Calculated properties

Crystal; Case; Method; Remark; Oxygen-17 quadrupolar coupling C_Q [MHz]; Electric field gradient asymmetry parameter
amorphous InGaZnO4; "O atom (bonded to 3 Ga; 2.65 Å from the defect) at an O vacancy (charge +2; the missing O was bonded to 2 Ga and 1 Zn; nearest metals Zn at 1.6 Å, Ga at 2.3 Å, Ga at 2.3 Å, Ga at 2.6 Å and Ga at 3.2 Å)"; r²SCAN; "such values missed their lab check; a learned potential made the glass"; 4.62; 0.16